HISS run on In2Au2Co [P3m1, trigonal] finished: highest spin magnetic moment among all atomic sites = 1.992 Bohr magnetons
r²SCAN run on (010) MnHfO4 surface [P2/c, monoclinic], d_slab = 5.1 Å (remark: not the ground state) finished: highest spin magnetic moment among all atomic sites = 2.480 Bohr magnetons